Computed values

Experimentally, SrO2 (I4/mmm) has a density of 4.78 g/cm³. We ran DFT-r2SCAN on SrO2 (Pna21) and found that its density ρ is 4.500 g/cm³, its mean nearest-neighbour (NN) spacing is 1.845 Å, its lattice parameter a is 7.406 Å, its b-axis lattice constant is 3.755 Å, its unit-cell edge length c is 6.349 Å and its mean bond length between the Sr site and its 8 nearest neighbours is 2.560 Å.
When BaMoS4 (I4_1/a) is calculated with DFT-r2SCAN, the density ρ is 3.496 g/cm³, the mean nearest-neighbour (NN) spacing is 2.364 Å, the lattice parameter a is 6.484 Å, the unit-cell edge length c is 16.34 Å and the mean first-shell distance ⟨R⟩ for the S site is 2.188 Å.
We ran DFT-r2SCAN on TaVCN (Imm2) and found that its density ρ is 10.70 g/cm³, its mean nearest-neighbour (NN) spacing is 2.159 Å, its lattice parameter a is 2.792 Å, its b-axis lattice constant is 2.859 Å, its unit-cell edge length c is 10.04 Å and its mean bond length between the V site and its 6 nearest neighbours is 2.150 Å.
When Zr3Mn3Co3Si2Ge (Imm2) is calculated with DFT-r2SCAN, the density ρ is 7.826 g/cm³, the mean nearest-neighbour (NN) spacing is 2.556 Å, the lattice parameter a is 4.206 Å, the b-axis lattice constant is 12.62 Å, the unit-cell edge length c is 5.951 Å and the avg. distance from Ge to its 8 NNs is 2.602 Å.
When Ga2Al2Te5S (Cm) is calculated with r²SCAN+D3(BJ), the density ρ is 5.082 g/cm³, the mean nearest-neighbour (NN) spacing is 2.530 Å, the lattice parameter a is 21.28 Å, the b-axis lattice constant is 4.020 Å, the unit-cell edge length c is 6.599 Å and the conventional unit-cell parameter β is 91.68 deg.
When Cd6SSeTe4 (P3m1) is calculated with rVV10, the density ρ is 6.651 g/cm³, the mean nearest-neighbour (NN) spacing is 2.965 Å, the lattice parameter a is 4.219 Å, the unit-cell edge length c is 20.98 Å and the mean first-shell distance ⟨R⟩ for the Cd site is 2.970 Å.
We ran DFT-PBEsol on WCu2In (P4/mmm) and found that its density ρ is 12.08 g/cm³, its mean nearest-neighbour (NN) spacing is 2.692 Å, its lattice parameter a is 2.819 Å, its unit-cell edge length c is 7.365 Å and its mean bond length between the Cu site and its 12 nearest neighbours is 2.749 Å.
We ran DFT-r2SCAN on NaScO2 (P6_3/mmc) and found that its density ρ is 3.534 g/cm³, its mean nearest-neighbour (NN) spacing is 2.206 Å, its lattice parameter a is 3.149 Å, its unit-cell edge length c is 10.94 Å and its mean bond length between the Sc site and its 6 nearest neighbours is 2.128 Å.